According to ωB97M-V/SMD//B3LYP-D4, the oxidation of the Si-Sn bond in the SiGeSn cluster model Si(OH)₃-SnH₃ by aqueous peracetic acid (explicit solvation by 3 extra waters, 1 molar etchant, oxidation in more than one elementary step) (remark: this method missed its lab check) has an electronic energy of the reactant complex relative to the separated reactants of -51.9 kJ/mol, an electronic energy of the first transition state relative to the separated reactants (Si-O forms) of -5.1 kJ/mol, an electronic energy of the first intermediate relative to the separated reactants (adduct) of -9.6 kJ/mol, an electronic energy of the second transition state relative to the separated reactants (Si-Sn breaks and H transfer) of 1.4 kJ/mol, an electronic energy of the second intermediate relative to the separated reactants (with the bond broken and a new group on the center) of -30.1 kJ/mol and an electronic energy of the third transition state relative to the separated reactants (Sn-O forms and O-O breaks) of -6.2 kJ/mol. At the r2SCAN level, an O atom (bonded to 1 In, 1 Ga and 2 Zn; to 1 Ga and 2 Zn without the defect; 2.64 Å from the defect) at interstitial H (charge -1; as H on metal; nearest metals Zn at 1.8 Å, In at 1.8 Å, Zn at 3.0 Å, Ga at 3.0 Å and In at 3.0 Å) in amorphous In-Ga-Zn oxide (In:Ga:Zn = 2:1:2) (remark: not checked against measurements; a learned potential made the glass; usually not the lowest form at this charge; includes a lasting rearrangement of the glass; without the cell's charged background, about 0.2 eV higher per unit of positive charge; with the core hole its sign may differ) shows an initial-state O 1s binding-energy shift (relative to its element's mean in the defect-free film) of -0.21 eV and an initial-state O 1s binding-energy shift (relative to the same atom without the defect) of 0.18 eV. According to LAK on r2SCAN geometries, an In atom (with a share of the trapped electrons; neighbours O at 2.10, 2.15, 2.18, 2.47 and 2.50 Å; nearest metal Zn at 2.94 Å; 4.96 Å from the defect) at interstitial H (charge -1; as a hydroxyl; nearest metals Zn at 2.5 Å, Ga at 2.6 Å, In at 2.7 Å, Zn at 2.8 Å and Ga at 3.0 Å) in low-density amorphous structure of InGaZnO₄ at 5.53 grams per cubic centimetre (remark: such values missed their lab check, which had only other elements; a learned potential made the glass; the structure isn't a minimum in HSE06; metals trap two of the electrons, and in HSE06 such forms are almost never as stable as charge +1; includes a lasting rearrangement of the glass) has a quadrupole coupling C_Q of ¹¹⁵In of -182 MHz and a field-gradient asymmetry η of 0.82. According to r2SCAN+rVV10//rev-vdW-DF2, the reaction Ta(NH2)Cl* → TaCl* + NH2* on N-terminated ε-TaN(10-11) (remark: this method puts whole depositions too far uphill) has a reaction energy (each species adsorbed separately) of -0.05 eV. According to r2SCAN+rVV10, the reaction MoOCl4 → MoOCl3* + Cl* at a full inhibitor layer of aniline (bound by aniline → C6H6N* + ½ H2; 2.0 per nm²) on bare W(110) surface (1.48 nm² supercell) has a Bader charge of the reacting Mo atom at the transition state of 1.13 e and a Bader charge of the reacting Cl atom at the transition state of -0.61 e. According to r2SCAN+rVV10, the band of the antisymmetric Si-H stretch of SiH2 bonded to C and Si (one mode per cell) at the reacting site after the step Si2H6(g) → Si2H5* + H* (at the two atoms of one dimer (bare Si and bare C)) on clean Si(001)-(2×1) surface (cell area 2.4 nm²) (remark: not checked against measurements; this method's intensities are noisy on Si and Ge, and weak ones by twofold or more; the product may have lower forms) has an infrared intensity (per cell, field normal to the surface) of 1.5 km/mol. At the PBEsol level, a Ti-for-Nb substitution in NbSi₂ (niobium disilicide) in P6₂22 (remark: not checked against measurements) shows a formation energy relative to that of Ti's most stable site (extreme Nb-rich limit, where a native defect costs no energy) of 0.96 eV, a formation energy relative to that of Ti's most stable site (extreme Si-rich limit, where a native defect costs no energy) of 0.00 eV and a formation energy relative to that of Ti's most stable site (chemical potentials midway between their two extremes) of 0.00 eV. At the r2SCAN+rVV10 level, wurtzite GaN with In on 8.33% of the cation sites ((0001) film at +3% biaxial strain, one quasi-random Ga44In4N48 cell) shows an effective coordination number of Ga of 4.0, a mean bond length of Ga of 1.978 Å, an effective coordination number of In of 4.0, a mean bond length of In of 2.145 Å, an effective coordination number of N of 3.9 and a mean bond length of N of 1.986 Å. According to r2SCAN + transition-state theory, interstitial hydrogen in amorphous indium gallium zinc oxide (In:Ga:Zn = 2:1:1) (simulation cell of 171 atoms, sample ID 6) (remark: a learned potential made the glass; the activation energy is too high, to judge by measurements) has an activation energy of the defect's diffusivity (charge +1, 100 to 400 °C) of 1.20 eV and a log10 of the diffusivity's Arrhenius prefactor in cm²/s (charge +1, 100 to 400 °C) of -2.0. According to HSE06 ΔSCF on r2SCAN+rVV10 geometries, a Zr atom (in Cl3H2HfO3Zr; bonded to 2 O and 3 Cl) of the adsorbed product of the step Hf-O-H* + ZrCl4 → Hf-O-ZrCl3* + HCl (earlier: HfCl4 binds at O-H and loses Cl as HCl, then H2O replaces the grafted group's Cl with OH, releasing HCl (three times)) on (101) surface of α-cristobalite SiO₂ with a single-silanol density of 4.9 nm⁻² (surface coverage 0.61 nm⁻²) (remark: its lab check passed, but had no case like this; its calibration, in a metal, may not carry over; the product may have lower forms; less sure for a transition metal in a compound) has a core-level Zr 3d5/2 binding energy (from the vacuum level of the adsorbate-free surface, calibrated to one measured line) of 188.22 eV. At the r2SCAN+rVV10 level, 1T-PtSe₂ monolayer, free-standing, with adjacent upper-face and lower-face Se vacancies at minimum separation and one Cr atom (remark: this method missed its lab check; may not be converged) shows an energy relative to the free atom (at the transition state for passing through) of -3.22 eV, an energy relative to bulk Cr (at the transition state for passing through) of 0.53 eV and an energy relative to an adatom on the pristine sheet (at the transition state for passing through) of -1.54 eV. At the optB88-vdW//rev-vdW-DF2 level, CH₃CH₂CH₂CH₃* dissociation to CH₃CH₂CH₂CH₂* + H* on the NiAl(110) surface exposing both Al and Ni (remark: not checked against measurements) shows a reaction energy (each species adsorbed separately) of 0.83 eV. At the PBE0-D3(BJ)//ωB97X-D3(BJ) level, the appearance of Cl⁺ from gaseous NbO₂Cl under electron impact (co-products: NbO₂ + 2 e⁻) (remark: not checked against measurements) shows a thermochemical threshold energy at 0 K of 17.64 eV. According to HSE06 on r2SCAN geometries, interstitial Zn at the As core of the 90° Shockley partial in GaAs in F-43m (Burgers vector 1/6⟨112⟩, line along ⟨110⟩, glide plane (111), core structure: glide set, with the double-period reconstruction, one defect per 16.0 Å of line) (remark: the same calculation in r2SCAN missed its lab check in Si; the core shifts or is rebuilt, so it depends on the defects' spacing; includes the potential of a charged line, which depends on the cell) has a binding energy to the dislocation (positive if they attract, Fermi level 0.25 eV above the valence band) of 0.55 eV and a binding energy to the dislocation (positive if they attract, Fermi level 1.11 eV above the valence band) of 3.08 eV. At the scalar-relativistic r2SCAN level, the nickel–lead neutral-atom pair in isolation (lowest electronic state found, unrestricted calculation) (remark: spin-contaminated, so the true ground state's may differ) shows a net number of unpaired spins (2.2 Å apart) of 0.00. At the r2SCAN+rVV10 level, monoclinic (P21/c) Hf0.5Zr0.5O2 with Ge on 6.25% of the cation sites and uncompensated vacancies on 1.56% of the O sites (stress-free, one quasi-random Hf15Zr15Ge2O63 cell) (remark: not checked against measurements) shows a mean static permittivity (at fixed strain) of 18.4, a mean optical permittivity of 4.76, a lowest principal static permittivity (at fixed strain) of 15.6, a middle principal static permittivity (at fixed strain) of 18.9 and a highest principal static permittivity (at fixed strain) of 20.7. According to ωB97M-V/SMD//B3LYP-D4, the third transition state in the aqueous cleavage of the B-O bond of B(OH)F-OSi(OH)3 (a cluster model of borosilicate glass) by water (helped by H3PO4) (3 further explicit waters, etchant at 1 mol/L, associative path; at this point: B-O breaks and H transfer) has a B-O Wiberg bond order (bond to the leaving group) of 0.30, an intrinsic atomic orbital charge on the central B of 0.99 e and an intrinsic atomic orbital charge on the leaving O of -0.84 e. According to r2SCAN+rVV10, layered hexagonal (held flat) Ga0.75Sc0.25N with In on 12.5% of the cation sites (stress-free, one quasi-random Ga30Sc12In6N48 cell) has an effective coordination number of N of 4.0 and a mean bond length of N of 2.037 Å. At the RPBE//r2SCAN+rVV10 level, the reaction As2(g) → As2* (adsorption of a growth species) on clean Ge(001)-(2×1) (2.56 nm² surface cell) (remark: not checked against measurements) shows an adsorption energy (negative if bound) of -1.79 eV. According to r2SCAN+rVV10, AlN in the NaCl (B1) structure containing 4.17% yttrium on the metal sites (stress-free, Al₄₆Y₂N₄₈ SQS supercell, one configuration) (remark: not checked against measurements) has a lattice constant a of 4.084 Å. At the RPBE//rev-vdW-DF2 level, CH₃C(CH)(CH₂)NH₂ on β-Mo₂N(001) with both Mo and N atoms in the terminating layer (remark: the same calculation in rev-vdW-DF2 missed its lab check) shows a formation energy (against CH4(g), NH3(g) and H2(g)) of 3.99 eV. At the r2SCAN with spin–orbit coupling level, BaHg in Pm3̄m (geometry optimized at the r²SCAN level) shows a ballistic conductance per area (across the (001) plane) of 0.418 ×10¹⁵ S/m², a ballistic conductance per area (across the (110) plane) of 0.448 ×10¹⁵ S/m² and a ballistic conductance per area (across the (111) plane) of 0.479 ×10¹⁵ S/m². At the ωB97X-D3(BJ) level, gaseous AsO2H⁺ (doublet, cation of: hydridodioxoarsenic) shows a Hirshfeld charge on the As atom of 0.94 e, a least positive Hirshfeld charge on one O atom of -0.16 e, a most positive Hirshfeld charge on one O atom of 0.05 e, a Hirshfeld charge on the H atom of 0.17 e, a Hirshfeld spin population on the As atom of 0.04 and a lowest Hirshfeld spin population on one O atom of 0.02. According to r2SCAN+rVV10, the polar Pca2₁ phase of ZrO₂ with 25 cat.% Ce (stress-free, Zr₂₄Ce₈O₆₄ SQS supercell, one configuration) (remark: not checked against measurements; the polar phase is strongly distorted) has a mean optical permittivity of 5.53.